Calculations on Ba2AgAu (P3m1) with DFT (PBEsol) yield a formation energy of -0.26 eV/atom.

With r2SCAN+D4, we obtain for SiSeS (P21) a calculated band gap of 3.01 eV.

With PET-OMAD-S (machine-learned potential), we obtain for BaSr2Cu (P4mm) an elastic constant C44 of 8.65 GPa, a Poisson's ratio (Hill average) of 0.271, a longitudinal speed of sound in a polycrystal of 2.655 km/s, a transverse speed of sound in a polycrystal of 1.488 km/s and an elastic Debye temperature of 145.1 K.

With r2SCAN meta-GGA, we obtain for Ca2RuH6 (Fm-3m) (on the lattice of Sr2RuH6) (remark: doubtful) a hole mass (harmonic mean over directions) of 8.814 m_e.

Calculations on CsCl2 (C2/m) with PBE0 yield a volume of 43.0 Å³/atom.

With r2SCAN meta-GGA, we obtain for YHfTiIr2 (F222) a volume of 20.5 Å³/atom.

With rVV10, we obtain for TiPt2S6 (C2/m) a lowest optical phonon at the zone centre (negative if imaginary) of -151.6 cm⁻¹.

With PET-OMAD-S (machine-learned potential), we obtain for PtPdAgIn (Pmmm) a formation energy of -0.35 eV/atom.